Task: estimate the PBEsol result for the (311) surface of Al (Fm-3m) (10.9 Å film).
Answer: density of states within about 0.2 eV of the Fermi level 0.441 states/eV per atom

Q: What does LDA give for the (110) face of MoB4 (molybdenum tetraboride) (No. 71) (10.1 Å slab)?
A: The density of states within about 0.2 eV of the Fermi level is 0.244 states/eV per atom.

Task: estimate the PBE result for the (001) surface of Li2MnCoAs2 (P-4m2) (12.4 Å film) (remark: doubtful).
Answer: density of states within about 0.2 eV of the Fermi level 0.552 states/eV per atom, spin polarisation near the Fermi level -3.65 % and largest spin moment on one atom 2.468 μB

Q: What does PW91 give for the (111) surface of fluorite-type CoSi2 (Fm-3m) (12.3 Å film)?
A: The density of states within about 0.2 eV of the Fermi level is 0.520 states/eV per atom.